{"compound": "gas-phase CF2⁺ formation via e⁻ + C2F3Cl → CFCl + CF2⁺ + 2e⁻", "system": "parent molecule: chlorotrifluoroethylene", "method": "r²SCAN-D4//ωB97X-D3(BJ)", "0 K thermochemical limit for the reaction [eV]": 14.75}
{"compound": "the gas-phase dissociative ionization e⁻ + BCl2(OSiH3) → BCl2 + SiH3O⁺ (rearranged) + 2 e⁻", "method": "PBE0-D3(BJ)//ωB97X-D3(BJ)", "remark": "not checked against measurements", "0 K thermochemical limit for the reaction [eV]": 12.48}
{"compound": "gas-phase dissociative ionization e⁻ + Nb(NtBu)Br2 → Nb(NtBu)Br + Br⁺ + 2 e⁻", "method": "ωB97M-V//ωB97X-D3(BJ)", "remark": "not checked against measurements", "0 K thermochemical limit for the reaction [eV]": 15.94}
{"compound": "gas-phase dissociative ionization e⁻ + Rh(EtCp)(cod) → Rh(EtCp) + cod⁺ + 2 e⁻", "system": "cod: 1,5-cyclooctadiene", "method": "ωB97M-V//ωB97X-D3(BJ)", "remark": "not checked against measurements", "0 K thermochemical limit for the reaction [eV]": 12.01}
{"compound": "gas-phase dissociative ionization e⁻ + GaEtCl → GaEt⁺ + Cl + 2 e⁻", "method": "CCSD(T)//ωB97X-D3(BJ)", "remark": "not checked against measurements", "0 K thermochemical limit for the reaction [eV]": 10.42}
{"compound": "gas-phase ion-pair formation e⁻ + i-C3F7 → CF3CF⁻ + CF3⁺ + e⁻", "system": "parent molecule: heptafluoroisopropyl radical", "method": "B2GP-PLYP-D3(BJ)//ωB97X-D3(BJ)", "remark": "not checked against measurements", "0 K thermochemical limit for the reaction [eV]": 10.93}
{"compound": "gas-phase ion-pair formation e⁻ + InMe2(NEt2) → InMe(NEt2)⁺ + CH3⁻ + e⁻", "method": "r²SCAN-D4//ωB97X-D3(BJ)", "remark": "not checked against measurements", "0 K thermochemical limit for the reaction [eV]": 8.25}
{"compound": "SiH + O⁻ channel of DEA to gaseous Si(O)H", "method": "CCSD(T)//ωB97X-D3(BJ)", "remark": "not checked against measurements", "0 K thermochemical limit for the reaction [eV]": 4.57}
{"compound": "gas-phase ion-pair formation e⁻ + Nb(NtBu)H → NbH⁻ + NtBu⁺ (rearranged) + e⁻", "method": "CCSD(T)//ωB97X-D3(BJ)", "remark": "not checked against measurements; some of this molecule's thresholds have a large triples correction; a ground state's spin is unsure", "0 K thermochemical limit for the reaction [eV]": 11.00}
{"compound": "C2H⁻ + F dissociation channel of electron attachment to an isolated C2HF molecule", "system": "parent molecule: fluoroacetylene", "method": "r²SCAN-D4//ωB97X-D3(BJ)", "remark": "not checked against measurements", "0 K thermochemical limit for the reaction [eV]": 2.67}
{"compound": "gas-phase dissociative electron attachment e⁻ + Se(NMe2)2 → Se(NMe2)⁻ + NMe2", "method": "r²SCAN-D4//ωB97X-D3(BJ)", "remark": "not checked against measurements", "0 K thermochemical limit for the reaction [eV]": 0.21}
{"compound": "gas-phase ion-pair formation e⁻ + La(iPr-fmd) → La⁺ + iPr-fmd⁻ + e⁻", "system": "iPr-fmd: N,N'-diisopropylformamidinato", "method": "PBE0-D3(BJ)//ωB97X-D3(BJ)", "remark": "not checked against measurements; a ground state's spin is unsure; an atom's spin-orbit lowering may be too small", "0 K thermochemical limit for the reaction [eV]": 7.89}
{"compound": "gas-phase NH2⁺ formation via e⁻ + Zr(NH2)2 → Zr(NH2) + NH2⁺ + 2e⁻", "method": "CCSD(T)//ωB97X-D3(BJ)", "remark": "not checked against measurements; a ground state's spin is unsure", "0 K thermochemical limit for the reaction [eV]": 15.32}
{"compound": "gas-phase dissociative ionization e⁻ + B(allyl)Cl2 → BCl2 + allyl⁺ + 2 e⁻", "method": "ωB97M-V//ωB97X-D3(BJ)", "remark": "not checked against measurements", "0 K thermochemical limit for the reaction [eV]": 11.90}
{"compound": "the gas-phase dissociative electron attachment e⁻ + GeCl2(NEtMe) → GeCl2 + NEtMe⁻", "method": "B2GP-PLYP-D3(BJ)//ωB97X-D3(BJ)", "remark": "not checked against measurements", "0 K thermochemical limit for the reaction [eV]": 0.72}
{"compound": "gas-phase dissociative ionization e⁻ + YH(OMe)2 → YH(OMe) + OCH3⁺ (rearranged) + 2 e⁻", "method": "ωB97M-V//ωB97X-D3(BJ)", "remark": "not checked against measurements", "0 K thermochemical limit for the reaction [eV]": 12.13}
{"compound": "the gas-phase dissociative electron attachment e⁻ + AlMe(hfac) → AlMe + hfac⁻", "system": "hfac: hexafluoroacetylacetonato", "method": "ωB97M-V//ωB97X-D3(BJ)", "remark": "not checked against measurements", "0 K thermochemical limit for the reaction [eV]": 1.22}
{"compound": "gas-phase ion-pair formation e⁻ + CuCl(vtms) → CuCl⁻ + SiMe3(vinyl)⁺ + e⁻", "system": "vtms: vinyltrimethylsilane", "method": "ωB97M-V//ωB97X-D3(BJ)", "remark": "not checked against measurements", "0 K thermochemical limit for the reaction [eV]": 9.55}
{"compound": "gas-phase ion-pair formation e⁻ + InMe(NMe2) → In(NMe2)⁺ + CH3⁻ + e⁻", "method": "r²SCAN-D4//ωB97X-D3(BJ)", "remark": "not checked against measurements", "0 K thermochemical limit for the reaction [eV]": 7.65}
{"compound": "electron ionization of gaseous NCl with loss of a neutral chlorine atom to leave N⁺ + 2e⁻", "method": "PBE0-D3(BJ)//ωB97X-D3(BJ)", "remark": "not checked against measurements", "0 K thermochemical limit for the reaction [eV]": 17.70}
{"compound": "gas-phase dissociative electron attachment e⁻ + SnMe3(O2CH) → SnMe3 + O2CH⁻", "method": "ωB97M-V//ωB97X-D3(BJ)", "remark": "not checked against measurements", "0 K thermochemical limit for the reaction [eV]": 0.83}
{"compound": "gas-phase dissociative ionization e⁻ + TiCpF2 → TiF2⁺ + Cp + 2 e⁻", "method": "ωB97M-V//ωB97X-D3(BJ)", "remark": "not checked against measurements", "0 K thermochemical limit for the reaction [eV]": 11.96}
{"compound": "the gas-phase dissociative ionization e⁻ + AsCl2(SH) → AsCl2⁺ + SH + 2 e⁻", "method": "ωB97M-V//ωB97X-D3(BJ)", "remark": "not checked against measurements", "0 K thermochemical limit for the reaction [eV]": 11.07}
{"compound": "electron-impact ion-pair formation from gas-phase CF3SF5 producing SF5⁻ and CF3⁺", "system": "parent molecule: trifluoromethylsulfur pentafluoride", "method": "PBE0-D3(BJ)//ωB97X-D3(BJ)", "remark": "not checked against measurements", "0 K thermochemical limit for the reaction [eV]": 7.74}